Computed values

1. amorphous In-Ga-Zn oxide (In:Ga:Zn = 5:1:3), O atom (bonded to 1 In and 3 Zn; 2.74 Å from the defect) at interstitial H (charge +1; as a hydroxyl; nearest metals Zn at 2.3 Å, In at 2.6 Å, In at 2.7 Å, In at 2.8 Å and In at 2.9 Å): r²SCAN (remark: not checked against measurements; a learned potential made the glass; without the cell's charged background, about 0.2 eV higher per unit of positive charge; with the core hole its sign may differ) initial-state chemical shift of the O 1s binding energy from its mean in the defect-free film 0.01 eV, defect-induced initial-state shift in the O 1s binding energy of the same atom 0.04 eV
2. amorphous In2O3, O atom (bonded to 4 In; 3.11 Å from the defect) at interstitial H (charge -1; as a hydroxyl; nearest metals In at 2.7 Å, In at 2.7 Å, In at 2.8 Å, In at 3.0 Å and In at 3.1 Å): r²SCAN (remark: not checked against measurements; a learned potential made the glass; it may ionize in a larger cell; metals trap two of the electrons, and in HSE06 such forms are almost never as stable as charge +1; without the cell's charged background, about 0.2 eV higher per unit of positive charge; with the core hole its sign may differ) initial-state chemical shift of the O 1s binding energy from its mean in the defect-free film -0.08 eV, defect-induced initial-state shift in the O 1s binding energy of the same atom -0.04 eV
3. amorphous InGaZnO4 quenched at 270 K/ps, O atom (bonded to 1 In, 1 Ga and 1 Zn; 3.73 Å from the defect) at interstitial H (charge -1; as a hydroxyl; nearest metals Zn at 2.5 Å, In at 2.5 Å, In at 2.7 Å, Zn at 2.7 Å and Zn at 2.8 Å): r²SCAN (remark: not checked against measurements; a learned potential made the glass; the structure isn't a minimum in HSE06; it may ionize in a larger cell; metals trap two of the electrons, and in HSE06 such forms are almost never as stable as charge +1; includes a lasting rearrangement of the glass; without the cell's charged background, about 0.2 eV higher per unit of positive charge; with the core hole its sign may differ) initial-state chemical shift of the O 1s binding energy from its mean in the defect-free film -0.18 eV, defect-induced initial-state shift in the O 1s binding energy of the same atom -0.14 eV
4. amorphous Ga-Zn-O with Ga:Zn = 1:5, O atom (neighbours Ga at 1.88 Å (which has 4 O), Zn at 1.96 Å (4 O), Zn at 2.09 Å (4 O), Zn at 2.18 Å (4 O); 2.66 Å from the defect) at an O vacancy (charge +2; the missing O was bonded to 1 Ga and 2 Zn; nearest metals Zn at 2.3 Å, Zn at 2.6 Å, Zn at 2.7 Å, Zn at 2.7 Å and Ga at 3.1 Å): r²SCAN (remark: not checked against measurements; a learned potential made the glass; includes a lasting rearrangement of the glass; without the cell's charged background, about 0.2 eV higher per unit of positive charge; with the core hole its sign may differ) initial-state chemical shift of the O 1s binding energy from its mean in the defect-free film 0.35 eV, defect-induced initial-state shift in the O 1s binding energy of the same atom 0.72 eV
5. amorphous In-Ga-Zn-O (In:Ga:Zn = 1:1:2), O atom (bonded to 1 In, 1 Ga and 2 Zn; 3.29 Å from the defect) at interstitial H (charge +1; as a hydroxyl; nearest metals Zn at 2.2 Å, Zn at 2.5 Å, In at 2.6 Å, In at 2.8 Å and In at 2.8 Å): r²SCAN (remark: not checked against measurements; a learned potential made the glass; without the cell's charged background, about 0.2 eV higher per unit of positive charge; with the core hole its sign may differ) initial-state chemical shift of the O 1s binding energy from its mean in the defect-free film 0.26 eV, defect-induced initial-state shift in the O 1s binding energy of the same atom 0.19 eV
6. amorphous In-Ga-Zn-O (In:Ga:Zn = 4:2:3), O atom (bonded to 3 In; to 3 In and 1 Zn without the defect; 2.57 Å from the defect) at an O vacancy (charge +2; the missing O was bonded to 1 In, 1 Ga and 2 Zn; nearest metals Zn at 2.1 Å, In at 2.5 Å, Ga at 2.6 Å, Zn at 2.7 Å and Zn at 3.5 Å): r²SCAN (remark: not checked against measurements; a learned potential made the glass; includes a lasting rearrangement of the glass; without the cell's charged background, about 0.2 eV higher per unit of positive charge; with the core hole its sign may differ) initial-state chemical shift of the O 1s binding energy from its mean in the defect-free film 0.09 eV, defect-induced initial-state shift in the O 1s binding energy of the same atom 0.06 eV
7. amorphous In-Ga-O with In:Ga = 1:1, O atom (bonded to 4 In; 2.67 Å from the defect) at an O vacancy (charge 0; the missing O was bonded to 3 In; nearest metals In at 1.8 Å, In at 2.0 Å, In at 2.0 Å, Ga at 3.2 Å and In at 3.6 Å): r²SCAN (remark: not checked against measurements; a learned potential made the glass; with the core hole its sign may differ) initial-state chemical shift of the O 1s binding energy from its mean in the defect-free film 0.23 eV, defect-induced initial-state shift in the O 1s binding energy of the same atom 0.30 eV
8. amorphous In-Ga-Zn-O (In:Ga:Zn = 1:3:2), O atom (bonded to 3 Ga; 2.53 Å from the defect) at an O vacancy holding one H (charge -1; as H on metal; the missing O was bonded to 2 Ga and 1 Zn; nearest metals Zn at 1.9 Å, Ga at 2.0 Å, Ga at 2.7 Å, Ga at 3.2 Å and In at 3.4 Å): r²SCAN (remark: not checked against measurements; a learned potential made the glass; metals trap two of the electrons, and in HSE06 such forms are almost never as stable as charge +1; without the cell's charged background, about 0.2 eV higher per unit of positive charge; with the core hole its sign may differ) initial-state chemical shift of the O 1s binding energy from its mean in the defect-free film -0.04 eV, defect-induced initial-state shift in the O 1s binding energy of the same atom -0.02 eV